{"compound": "zinc blende ZnTe", "system": "Er replacing Zn (ErZn), using elemental reference phases for the atomic chemical potentials", "method": "rev-vdW-DF2 with HSE06 band edges", "remark": "the guest's 4f shell is frozen; not checked against measurements", "formation energy with the Fermi level at midgap [eV]": -0.42, "lowest-formation-energy charge state at midgap [e]": 1}
{"compound": "cubic boron nitride", "system": "interstitial Zn (Zn_i), dopant-favourable growth limit, μ_Zn − μ_Zn(elemental) = 0 eV", "method": "r2SCAN with HSE06 band edges", "remark": "a lower state may be missing; the guest may have taken a host atom's site; not converged with the cell's size; not checked against measurements", "formation energy with the Fermi level at midgap [eV]": 14.23}
{"compound": "ordered Mg0.5Zn0.5Se", "space_group": "P-4m2", "system": "C replacing Mg (CMg), atomically ordered alloy, each species in equilibrium with its pure elemental phase", "method": "HSE06", "remark": "not checked against measurements", "formation energy with the Fermi level at midgap [eV]": 7.73, "lowest-formation-energy charge state at midgap [e]": 1, "defect formation energy ΔH_D,q (q = +2, E_F = E_V) [eV]": 5.09, "defect formation energy ΔH_D,q (q = +1, E_F = E_V) [eV]": 6.26, "defect formation energy ΔH_D,q (q = 0, E_F = E_V) [eV]": 7.97, "defect formation energy ΔH_D,q (q = -1, E_F = E_V) [eV]": 9.80}
{"compound": "rhombohedral Bi2Te3", "space_group": "R-3m", "system": "interstitial O, with the pure elements as reservoirs", "method": "r2SCAN+rVV10 with HSE06 band edges", "remark": "a lower state may be missing; not checked against measurements", "formation energy with the Fermi level at midgap [eV]": -0.50, "lowest-formation-energy charge state at midgap [e]": 0.00}
{"compound": "ordered Ga0.875Al0.125As", "space_group": "F-43m", "system": "I replacing As (IAs), ordered-alloy host, Wyckoff position 16e, coordinated by 1 Al and 3 Ga (mean bond length 2.45 Å), elemental reservoirs", "method": "rev-vdW-DF2 with HSE06 band edges", "remark": "not checked against measurements", "formation energy with the Fermi level at midgap [eV]": 1.80, "lowest-formation-energy charge state at midgap [e]": 2}
{"compound": "rock salt lead monosulfide", "system": "interstitial As (As_i), using elemental reference phases for the atomic chemical potentials", "method": "rev-vdW-DF2 with HSE06 band edges", "remark": "a lower state may be missing; not checked against measurements", "formation energy with the Fermi level at midgap [eV]": 2.69, "lowest-formation-energy charge state at midgap [e]": 1}
{"compound": "ordered GeSe0.75S0.25", "space_group": "P-1", "system": "vanadium replacing Ge, ordered alloy, Wyckoff position 2i, coordination 1 S + 2 Se, d_avg = 2.53 Å, Δμ = 0 relative to the pure elements", "method": "r2SCAN+rVV10 with HSE06 band edges", "remark": "not checked against measurements", "formation energy with the Fermi level at midgap [eV]": -0.85, "lowest-formation-energy charge state at midgap [e]": 0.00}
{"compound": "inverse spinel dizinc stannate", "space_group": "P4122", "system": "As replacing Zn (AsZn), at the 4a Wyckoff position, CN = 6 (O), d_avg = 2.13 Å, Δμ_i = 0 for all exchanged species, referenced to the pure elements", "method": "r2SCAN with HSE06 band edges", "remark": "an unsure finite-size correction; not checked against measurements", "formation energy with the Fermi level at midgap [eV]": 0.72, "lowest-formation-energy charge state at midgap [e]": 3}
{"compound": "B1 lead monoselenide", "system": "Pt replacing Pb (PtPb), using elemental reference phases for the atomic chemical potentials", "method": "rev-vdW-DF2 with HSE06 band edges", "remark": "not checked against measurements", "formation energy with the Fermi level at midgap [eV]": 2.15, "lowest-formation-energy charge state at midgap [e]": 0.00}
{"compound": "ordered Ga0.75Al0.25P", "space_group": "P-43m", "system": "Ru replacing Al (RuAl), atomically ordered alloy, each species in equilibrium with its pure elemental phase", "method": "rev-vdW-DF2 with HSE06 band edges", "remark": "not checked against measurements", "formation energy with the Fermi level at midgap [eV]": 2.57, "lowest-formation-energy charge state at midgap [e]": 0.00}
{"compound": "Pb2ZrTiO6", "space_group": "R3m", "system": "Re on Zr's site, with the pure elements as reservoirs", "method": "rev-vdW-DF2 with HSE06 band edges", "remark": "not checked against measurements", "formation energy with the Fermi level at midgap [eV]": 5.87, "lowest-formation-energy charge state at midgap [e]": 3}
{"compound": "rhombohedral yttrium oxide fluoride", "system": "Ir replacing Y (IrY), using elemental reference phases for the atomic chemical potentials", "method": "r2SCAN with HSE06 band edges", "remark": "not checked against measurements", "formation energy with the Fermi level at midgap [eV]": 10.86, "lowest-formation-energy charge state at midgap [e]": -1}
{"compound": "tetragonal perovskite barium metatitanate", "system": "Sc replacing Ba (ScBa), using elemental reference phases for the atomic chemical potentials", "method": "rev-vdW-DF2 with HSE06 band edges", "remark": "the perfect host is probably unstable at 0 K; not checked against measurements", "formation energy with the Fermi level at midgap [eV]": -0.66, "lowest-formation-energy charge state at midgap [e]": 1}
{"compound": "ordered In0.5Al0.5P", "space_group": "P-4m2", "system": "F replacing P (FP), using elemental reference phases for the atomic chemical potentials", "method": "rev-vdW-DF2 with HSE06 band edges", "remark": "not checked against measurements", "formation energy with the Fermi level at midgap [eV]": -2.25, "lowest-formation-energy charge state at midgap [e]": 0.00}
{"compound": "zinc blende boron monophosphide", "space_group": "F-43m", "system": "K replacing B (KB), using elemental reference phases for the atomic chemical potentials", "method": "r2SCAN with HSE06 band edges", "remark": "not converged with the cell's size; not checked against measurements", "formation energy with the Fermi level at midgap [eV]": 9.28, "lowest-formation-energy charge state at midgap [e]": 0.00}
{"compound": "Mg3CdTe4", "space_group": "P-43m", "system": "interstitial B, an ordered alloy, with the pure elements as reservoirs", "method": "rev-vdW-DF2 with HSE06 band edges", "remark": "a lower state may be missing; not checked against measurements", "formation energy with the Fermi level at midgap [eV]": 4.11, "lowest-formation-energy charge state at midgap [e]": 1}
{"compound": "ordered In0.25Al0.75As", "space_group": "P-43m", "system": "B replacing In (BIn), atomically ordered alloy, each species in equilibrium with its pure elemental phase", "method": "rev-vdW-DF2 with HSE06 band edges", "remark": "not checked against measurements", "formation energy with the Fermi level at midgap [eV]": 1.15, "lowest-formation-energy charge state at midgap [e]": 0.00}
{"compound": "ordered AlSb0.125As0.875", "space_group": "F-43m", "system": "B replacing Sb (BSb), atomically ordered alloy, each species in equilibrium with its pure elemental phase", "method": "HSE06", "remark": "not checked against measurements", "formation energy with the Fermi level at midgap [eV]": 2.29, "lowest-formation-energy charge state at midgap [e]": -2, "defect formation energy ΔH_D,q (q = 0, E_F = E_V) [eV]": 3.21, "defect formation energy ΔH_D,q (q = -1, E_F = E_V) [eV]": 3.34, "defect formation energy ΔH_D,q (q = -2, E_F = E_V) [eV]": 3.95}
{"compound": "ferroelectric lithium metaniobate", "system": "B replacing Nb (BNb), using elemental reference phases for the atomic chemical potentials", "method": "r2SCAN with HSE06 band edges", "remark": "not checked against measurements", "formation energy with the Fermi level at midgap [eV]": 5.06, "lowest-formation-energy charge state at midgap [e]": -2}
{"compound": "rutile GeO2", "space_group": "P42/mnm", "system": "Rh on Ge's site, with the pure elements as reservoirs", "method": "rev-vdW-DF2 with HSE06 band edges", "remark": "not checked against measurements", "formation energy with the Fermi level at midgap [eV]": 3.12, "lowest-formation-energy charge state at midgap [e]": 0.00}
{"compound": "Si2CN4 (silicon carbodiimide nitride)", "space_group": "Aea2", "system": "interstitial Co (Co_i), using elemental reference phases for the atomic chemical potentials", "method": "r2SCAN with HSE06 band edges", "remark": "a lower state may be missing; not checked against measurements", "formation energy with the Fermi level at midgap [eV]": 2.44, "lowest-formation-energy charge state at midgap [e]": 1}
{"compound": "PbZrO3", "space_group": "Pbam", "system": "Nb on Pb's site, on the 4h site with 8 O neighbours at a mean 2.73 Å, with the pure elements as reservoirs", "method": "rev-vdW-DF2 with HSE06 band edges", "remark": "not checked against measurements", "formation energy with the Fermi level at midgap [eV]": -2.30, "lowest-formation-energy charge state at midgap [e]": 3}
{"compound": "2H-molybdenum(IV) telluride", "space_group": "P63/mmc", "system": "interstitial Pt (Pt_i), using elemental reference phases for the atomic chemical potentials", "method": "HSE06", "remark": "a lower state may be missing; a hybrid suits this metal reservoir poorly; not checked against measurements", "formation energy with the Fermi level at midgap [eV]": 0.82, "lowest-formation-energy charge state at midgap [e]": 0.00, "defect formation energy ΔH_D,q (q = 0, E_F = E_V) [eV]": 0.82}
{"compound": "BiSbTe3", "space_group": "P2/m", "system": "interstitial P (P_i), atomically ordered alloy, each species in equilibrium with its pure elemental phase", "method": "r2SCAN+rVV10 with HSE06 band edges", "remark": "an unsure finite-size correction; a lower state may be missing; not checked against measurements", "formation energy with the Fermi level at midgap [eV]": 1.95, "lowest-formation-energy charge state at midgap [e]": -1}